GGA-PBE run on m-Ni4B3 finished: DOS near E_F (about ±0.4 eV) = 0.411 states/eV per atom
GGA-PBEsol run on GeSi5C5Sn (space group Cm), +3.6% shear strain between [100] and [010] finished: DOS near E_F (about ±0.4 eV) = 0.094 states/eV per atom, strain energy = 4.450 meV atom⁻¹, shear stress σ_s = 3.232 GPa
r2SCAN meta-GGA run on HfV2H4 (space group I41/a) finished: DOS near E_F (about ±0.4 eV) = 0.430 states/eV per atom
GGA-PBE run on NiCu (space group Pmma) (remark: doubtful) finished: DOS near E_F (about ±0.4 eV) = 1.093 states/eV per atom
GGA-PBEsol run on Ni3O4 spinel finished: DOS near E_F (about ±0.4 eV) = 0.625 states/eV per atom
r2SCAN meta-GGA run on Pb2Si4C3Ge3 (space group P3m1) finished: DOS near E_F (about ±0.4 eV) = 0.230 states/eV per atom
GGA-PBEsol run on HfZrNb2O8 (space group Amm2) finished: DOS near E_F (about ±0.4 eV) = 0.573 states/eV per atom
DFT-LDA run on TiV3Co4Si4 (space group Pm), +0.8% uniaxial strain along [100] finished: DOS near E_F (about ±0.4 eV) = 0.761 states/eV per atom
PBE+D3(BJ) run on Nb2WMoS8 (space group Pmm2), +2% biaxial strain in the (010) plane finished: DOS near E_F (about ±0.4 eV) = 0.427 states/eV per atom, strain energy = 11.14 meV atom⁻¹, mean biaxial stress (tension positive) = 4.782 GPa
GGA-PBE run on InLiO (space group P4/mmm) finished: DOS near E_F (about ±0.4 eV) = 0.164 states/eV per atom
GGA-PBE run on HfV5CN5 (space group P3m1) finished: DOS near E_F (about ±0.4 eV) = 0.665 states/eV per atom
DFT-LDA run on Ga4B2N3P3 (space group P3m1), at 6 GPa finished: DOS near E_F (about ±0.4 eV) = 0.141 states/eV per atom